Task: estimate the DFT-r2SCAN result for Mg₃Zn₄STe₆ (space group R3m, #160).
Answer: effective mass of electrons 0.15 m_e

Task: estimate the DFT-PBEsol result for CuPt-ordered Ga₂PAs (space group R3m, #160) (at p = 0.5 GPa).
Answer: effective mass of electrons 0.09 m_e

Task: estimate the DFT-HSE06 result for Cs₂MgGeS₄ (space group I4̄2m, #121).
Answer: effective mass of electrons 0.37 m_e

Task: estimate the DFT-PBEsol result for AlGaN2 (space group P3m1) (+1.2% uniaxial strain along [0001]).
Answer: effective mass of electrons 0.23 m_e

Task: estimate the N12 result for Sn₂SiGeO₈ (space group Pmma, #51).
Answer: effective mass of electrons 0.26 m_e

Q: What does AM05 give for MgHgS₂ (space group Pmc2₁, #26)?
A: The effective mass of electrons is 0.17 m_e.

Task: estimate the PBEsol+U result for Mg₂Zn₃SeSTe₃ (space group C222₁, #20).
Answer: effective mass of electrons 0.14 m_e

Q: What does DFT-PBEsol give for Cu₃NbS₃Se (space group R3m, #160)?
A: The effective mass of electrons is 1.16 m_e.

Q: What does DFT-PBEsol give for HZn₂PSe₅ (space group P1̄, #2)?
A: The effective mass of electrons is 1.13 m_e.

Task: estimate the DFT-r2SCAN result for MgHg₂STe₂ (space group Cm, #8).
Answer: effective mass of electrons 0.07 m_e

Q: What does DFT-HSE06 give for Cu₂MnTiS₄ (space group Fmm2, #42) (in the Cu₂MnZrS₄ lattice)?
A: The effective mass of electrons is 0.84 m_e.

Task: estimate the DFT-PBEsol result for CaPbSn₂O₆ (space group Fm3̄m, #225).
Answer: effective mass of electrons 0.23 m_e

Q: What does DFT-PBEsol give for Li₂CdSiTe₄ (space group I4̄2m, #121) (remark: doubtful)?
A: The effective mass of electrons is 0.16 m_e.

Q: What does DFT-HSE06 give for Ge7Se6Te (space group C2/m) (remark: doubtful: the gap is so narrow that the bands may be inverted)?
A: The effective mass of electrons is 0.11 m_e.

Q: What does DFT-HSE06 give for KHBr2 (space group I4/mcm)?
A: The effective mass of electrons is 0.35 m_e.

Q: What does DFT-PBEsol give for TlAsP₂S₆ (space group P2₁, #4)?
A: The effective mass of electrons is 0.44 m_e.

Q: What does rVV10 give for C₂H₆Cl₅SeTa (space group Cmc2₁, #36) (remark: doubtful)?
A: The effective mass of electrons is 4.30 m_e.

Task: estimate the DFT (LDA) result for KBaAgHfS₄ (space group P4̄2c, #112).
Answer: effective mass of electrons 0.72 m_e

Q: What does r2SCAN+rVV10 give for Hf₂Sn₃S₆Se₄ (space group P3m1, #156)?
A: The effective mass of electrons is 0.52 m_e.

Q: What does PBEsol+D3(BJ) give for LiCdInSe3 (space group Cm) (+1% biaxial strain in the (010) plane)?
A: The effective mass of electrons is 0.14 m_e.

Q: What does rVV10 give for C₄H₄I₂HgN₂ (space group C2/c, #15)?
A: The effective mass of electrons is 0.50 m_e.

Q: What does DFT-r2SCAN give for CsRbCa₂As₂ (space group P4mm, #99)?
A: The effective mass of electrons is 0.25 m_e.

Q: What does r2SCAN+D4 give for C₁₆H₂Br₂F₁₀N₄ (space group P1̄, #2) (at p = 4 GPa) (remark: doubtful)?
A: The effective mass of electrons is 3.76 m_e.

Q: What does AM05 give for AlPS₂Se₂ (space group P1, #1)?
A: The effective mass of electrons is 0.77 m_e.

Q: What does HSE06+D3(BJ) give for CS2 (space group Pnma) (remark: doubtful)?
A: The effective mass of electrons is 1.39 m_e.

Task: estimate the SCC-DFTB+LJ (tight binding) result for C4H10 (space group P21/c) (-2.4% biaxial strain in the (001) plane).
Answer: effective mass of electrons 1.17 m_e

Task: estimate the DFT-r2SCAN result for CaSnCl₆ (space group P312, #149) (remark: doubtful).
Answer: effective mass of electrons 0.67 m_e

Task: estimate the MS0 result for lonsdaleite elemental silicon.
Answer: effective mass of electrons 0.29 m_e
Experimentally, Si (phase not stated) has an electron mass of 0.19 m_e (smallest effective mass).

Task: estimate the DFT-PBEsol result for Cs3RbI4 (space group Im-3m).
Answer: effective mass of electrons 0.33 m_e

Q: What does DFT-PBEsol give for ZnAl₂HfN₄ (space group Pm, #6)?
A: The effective mass of electrons is 0.32 m_e.

Q: What does DFT-PBEsol give for Ag₂CdZn₃Ga₂S₈ (space group P1, #1) (at p = 8 GPa)?
A: The effective mass of electrons is 0.17 m_e.

Q: What does DFT-PBEsol give for La₂CdS₄ (space group Fd3̄m, #227)?
A: The effective mass of electrons is 0.24 m_e.